First-principles data

| crystal | symmetry | case | method | remark | result |
|---|---|---|---|---|---|
| ZnCaLi4(10-10) slab | P-6m2 | - | PET-MAD, on structures that it relaxed and DFT didn't | on the LiCa side of (10−10), next to Ca, Li and Zn | MLIP activation barrier Ea for dissociation of adsorbed N2 at MLIP-optimized geometries 1.35 eV; transition-state energy for N2 dissociation (MLIP energies and geometries) -0.84 eV; machine-learned force field (MLFF) energy of side-by-side N2 dissociation products at MLFF-optimized geometries -2.80 eV |
| Li3Ni2 | R-3m | (0001) surface | PET-MAD, on structures that it relaxed and DFT didn't | on (0001), next to Li and Ni | MLIP activation barrier Ea for dissociation of adsorbed N2 at MLIP-optimized geometries 0.36 eV; machine-learned force field (MLFF) energy of side-by-side N2 dissociation products at MLFF-optimized geometries -1.84 eV |